## Σ59 (553)[1-10] symmetric tilt grain boundary in fluorite CoSi2
r2SCAN results
remark: a lower structure may exist
shortest Co-Co distance: 2.53 Å
shortest Co-Si distance: 2.08 Å
shortest Si-Si distance: 2.35 Å